Bi<sub>4</sub>CaO<sub>9</sub> (space group P2/c, No. 13) / r2SCAN / √⟨u²⟩ per Cartesian component for Ca at 0 K 0.049 Å / √⟨u²⟩ per Cartesian component for Bi at 0 K 0.030 Å / √⟨u²⟩ per Cartesian component for O at 0 K 0.062 Å